Computed values

| compound | system | method | remark | segregation energy from the same sort of site in bulk NiAl (negative if bound) (most stable site) [eV] |
|---|---|---|---|---|
| Mn substituting for Al at the Σ5 (310)[001] symmetric tilt grain boundary in CsCl-type NiAl | 1.29 solute atoms per nm² | PBEsol | not checked against measurements | 0.02 |